Calculated properties

Formula; Case; Functional; Remark; Result
interstitial H atom in the vicinity of the a-SiO2/a-InGaZnO4 interface; site in a-InGaZnO4 at 1.9 Å from interface no. 2, bound to 1 O in the +1 state and to 1 Zn in the -1 state; HSE; "one site in one model; one charge is only metastable; the H stays a proton, with its electrons on the stack's own atoms; this method missed its lab check"; "ε(+1/0) − E_VBM, a-InGaZnO4 4.10 eV; E_CBM(a-InGaZnO4) − ε(+1/0) -1.48 eV; ε(+1/0) − E_VBM, a-SiO2 5.26 eV; E_CBM(a-SiO2) − ε(+1/0) 2.21 eV"
O vacancy near the amorphous Al2O3/amorphous InGaZnO4 interface; at a depth of 5.1 Å in amorphous InGaZnO4 from interface 1, with 2 Ga and 2 Zn nearest neighbors; TASK; "one site in one model; one charge is only metastable; includes a wider rearrangement of the stack; not converged with the cell's size; a lower structure may be missing; the same calculation in HSE06 missed its lab check"; ε(+2/+1) − E_VBM, a-InGaZnO4 3.56 eV
an O vacancy near the interface of amorphous HfO2 on amorphous InGaZnO4; 1.4 Å into the amorphous InGaZnO4 from interface 1, at a site bonded to 1 Ga + 2 Zn; HISS; "one site in one model; one charge is only metastable; the glass itself may hold the carrier; includes a wider rearrangement of the stack; the carrier is trapped on other atoms nearby; not converged with the cell's size; a lower structure may be missing; the same calculation in HSE06 missed its lab check"; "ε(+2/+1) − E_VBM, a-InGaZnO4 4.01 eV; ε(+2/0) − E_VBM, a-InGaZnO4 3.60 eV"